{"compound": "α-cristobalite SiO2(101) with 4.9 Si-H per nm²", "system": "C atom (in C5H9O2; bonded to 2 C and O) of reacted acetylacetone (enol) (turned into C5H9O2 (with H from the slab, on Si)), coverage 0.61 per nm²", "method": "r2SCAN ΔSCF on r2SCAN+rVV10 geometries", "remark": "not checked against measurements; other products may be lower", "C 1s BE relative to C coordinated to O and 2 C in acetylacetone vapor (1.31, 1.38 and 1.49 Å from the adjacent heavy atoms) [eV]": -1.42, "initial-state part of the C 1s shift (relative to C bonded to O and 2 C in gaseous Hacac, 1.31, 1.38 and 1.49 Å from its heavy neighbours) [eV]": -0.83, "final-state (screening) part of the C 1s shift (relative to C bonded to O and 2 C in gaseous Hacac, 1.31, 1.38 and 1.49 Å from its heavy neighbours) [eV]": -0.59}
{"compound": "hydroxylated monoclinic ZrO2(-111) surface (4.5 bridging OH/nm²)", "system": "C atom (bonded to 3 H and In; 1.3 Å above the adsorbate-free surface's top heavy atom) of intact adsorbed InMe3, coverage = 0.75/nm2", "method": "r2SCAN ΔSCF on r2SCAN+rVV10 geometries", "remark": "not checked against measurements; a bond of the surface opens", "chemical shift ΔE_b of the C 1s core level relative to C with 3 H and one In as bonded neighbours in an isolated In(CH3)3 molecule [eV]": -1.30, "C 1s ΔE_i, initial-state part, relative to C bonded to 3 H and In in gaseous TMIn [eV]": 0.00, "screening contribution to the C 1s binding-energy shift relative to C bonded to 3 H and In in trimethylindium vapour [eV]": -1.30}
{"compound": "β-Si3N4(0001) with 6.0 OH and 6.0 NH per nm²", "system": "C atom (bonded to 3 H and Al; one of 3 alike) of intact adsorbed AlMe3, coverage 0.67 per nm²", "method": "r2SCAN ΔSCF on r2SCAN+rVV10 geometries", "remark": "not checked against measurements; the surface is metastable, as it has a lower form", "C 1s core-electron binding energy shift (ΔCEBE) relative to C attached to 3 H and Al in an isolated Al(CH3)3 molecule [eV]": -0.98, "initial-state component of the C 1s chemical shift with respect to C with one Al and 3 H neighbours in trimethylaluminium vapour [eV]": 0.03, "ΔE_FS for C 1s relative to C bonded to 3 H and Al in gaseous AlMe3 [eV]": -1.01}
{"compound": "clean (10-10) surface of GaN", "system": "C atom (in CH3; bonded to 3 H, and to Ga of the surface) of reacted Pt(MeCp)Me3 (split into C8H13Pt (on Ga and N) and CH3 (on Ga)), coverage = 1.01/nm2", "method": "PBEsol ΔSCF on r2SCAN+rVV10 geometries", "remark": "not checked against measurements; other products may be lower", "core-level C 1s binding-energy shift (relative to C bonded to 3 H and Pt in gaseous Pt(MeCp)Me3) [eV]": -0.84}
{"compound": "clean (110) surface of RuAl", "system": "C atom (bonded to H and 2 C, and to Ru of the surface; one of 5 alike) of intact adsorbed NiCp2, coverage = 1.00/nm2", "method": "r2SCAN ΔSCF on r2SCAN+rVV10 geometries", "remark": "not checked against measurements; partly dissociated, with a bond stretched by over 18%", "shift in C 1s core ionisation energy (binding energy plus adsorbate-free surface work function) relative to carbon attached to 4 H in CH4 gas [eV]": -2.13, "C 1s binding-energy shift excluding final-state relaxation, with the pre-adsorption surface work function added (reference: C bonded to 4 H in gas-phase CH4) [eV]": 2.00, "final-state (FS) term of the C 1s CLS (ref. C bound to 4 H in CH4 gas, adsorbate-free surface WF added) [eV]": -4.13}
{"compound": "amorphous HfO2 surface at a coverage of 6.7 OH per nm²", "system": "C atom (in a molecule with no bond to the surface; bonded to 3 H and C; one of 2 alike) of intact adsorbed Ru(EtCp)2, coverage = 0.84/nm2", "method": "PBEsol ΔSCF on r2SCAN+rVV10 geometries", "remark": "not checked against measurements; one small patch, and a learned potential made the glass", "core-level C 1s binding-energy shift (relative to C bonded to 3 H and C in gaseous Ru(EtCp)2) [eV]": -1.19}
{"compound": "bare Ta(110)", "system": "C atom (in C5H12AlO; bonded to 3 H and Al) of reacted AlMe2(OiPr) (split into C5H12AlO (on Ta) and H (on Ta)), coverage 0.81 per nm²", "method": "RPBE ΔSCF on r2SCAN+rVV10 geometries", "remark": "not checked against measurements; other products may be lower; a charge-transfer final state, so the main line may lie higher", "C 1s CLS (reference: C bonded to 3 H and Al in gas-phase Al(CH3)2(OiPr), work function φ of the adsorbate-free surface added) [eV]": -1.10}
{"compound": "Ir(111) with one fcc-bound O atom per four top-layer Ir atoms (2×2 periodicity)", "system": "C atom (in C3CoNO4; bonded to O and Co, and to Ir of the surface) of reacted Co(CO)3(NO) (split into C2CoNO3 (on Ir) and CO (on Ir and O)), coverage = 0.98/nm2", "method": "r2SCAN ΔSCF on r2SCAN+rVV10 geometries", "remark": "not checked against measurements; other products may be lower", "C 1s CLS with the bare substrate's work function added, vs. gaseous Co(CO)3(NO) (C site bonded to O and Co) [eV]": -2.54, "initial-state part of the C 1s shift (relative to C bonded to O and Co in gaseous Co(CO)3(NO), after adding the adsorbate-free surface's work function) [eV]": 0.47, "final-state (screening) part of the C 1s shift (relative to C bonded to O and Co in gaseous Co(CO)3(NO), after adding the adsorbate-free surface's work function) [eV]": -3.01}